Crystal; System; Functional; Remark; Adsorption energy ΔE_ads (exothermic negative) [eV]
adsorbed Ru(CO)₄ on Ru(0001) with preadsorbed O at 10.1 atoms/nm²; 1.59 nm² cell; rev-vdW-DF2; "this method missed its lab check on clean surfaces; a ligand is bound by another atom than usual"; -2.77